Simulation summary

DFT (PBEsol) predicts that Cr4Zn2CO (P-3m1) (remark: not the ground state; doubtful) has a volume of 10.5 Å³/atom. CHGNet 0.3.0 (machine-learned potential) gives MAX-phase Zr₂InN (+1% axial strain in the [0001] direction) a volume of 18.0 Å³/atom. DFT (PBEsol) predicts that Mg₂Be₃Se₄Te (Imm2) has a volume of 21.4 Å³/atom. DFT (r2SCAN) predicts that GaBiTe₂ (P1̄) has a volume of 31.2 Å³/atom.